Computed values

Formula & Case & Theory & Bader charge of the Li atom (defect charge +1) [e] \\
\hline
zinc-blende indium antimonide & Li in an interstitial position & r2SCAN+rVV10 & 0.88 \\